First-principles data

Au$_{2}$Ir$_{2}$Te$_{5}$ [R3m, rhombohedral] by r²SCAN+rVV10 => magnetization M 0.00 Bohr magnetons per atom
YCo$_{3}$Si [R-3m, rhombohedral] by r2SCAN => formation energy -0.34 eV/atom
HfAgSn2 [C2] by r2SCAN => density ρ 10.23 g/cm3, formation energy ΔE$_{cp}$ relative to the most competing phases 42 meV atom⁻¹, energy of cohesion 4.09 eV/atom, DOS(E$_{F}$) 0.39 per eV per atom
CoSbF$_{6}$ [P-1, triclinic] by r²SCAN+U+rVV10 => volume per atom 13.7 Å^3/atom
Bi$_{2}$Mg$_{10}$Te$_{7}$ [Imm2, orthorhombic], light: 520, lifetime: 1, gap: G0W0, bands: semilocal by AMSET (on r²SCAN's bands) => electron mobility in the cell 271.8 cm²/(V s), μ$_{p}$ in the cell 15.0 cm²/(V s)
Co$_{2}$Ni$_{4}$Ge$_{3}$ [Pnma, orthorhombic] by r2SCAN => bulk modulus B 183 GPa
ScAs$_{3}$Se$_{6}$ [P-1, triclinic] by r²SCAN+rVV10 => volume per atom 24.4 Å^3/atom
LiSr3RuO6 [R-3c] by HSE06 => calculated band gap 2.93 eV
Si$_{2}$Te [Cmcm, orthorhombic] by r²SCAN+rVV10 => bulk modulus B 38 GPa
Ta3N [P6322] by r2SCAN => density ρ 15.68 g/cm3, energy of cohesion 7.89 eV/atom, DOS(E$_{F}$) 0.704 per eV per atom
CdSnBr$_{6}$ [R-3, rhombohedral] by G₀W₀@HSE06 => smallest direct quasiparticle gap from G0W0 on top of HSE06 2.83 eV, difference between the lowest direct and fundamental band gaps (E$_{dir}$ − E$_{g}$) from G₀W₀ on top of HSE06 0.00 eV
Mo$_{3}$Co [Pm-3n, cubic] by r2SCAN => bulk modulus B 249 GPa
BaMoSe$_{4}$ [P4/nbm, tetragonal] by r2SCAN => formation energy -1.03 eV/atom
Mn$_{4}$Nb$_{8}$O$_{7}$ [Cmmm, orthorhombic] by r2SCAN => density ρ 7.34 g/cm3, formation energy ΔE$_{cp}$ relative to the most competing phases 40 meV atom⁻¹, energy of cohesion 6.04 eV/atom, DOS(E$_{F}$) 0.39 per eV per atom
V$_{3}$Te$_{2}$Se [Pmmn, orthorhombic] by r²SCAN+rVV10 => density ρ 6.39 g/cm3, formation energy ΔE$_{cp}$ relative to the most competing phases 14 meV atom⁻¹, energy of cohesion 4.52 eV/atom
Al$_{2}$WO$_{5}$ [P-1, triclinic] by r2SCAN => formation energy -2.77 eV/atom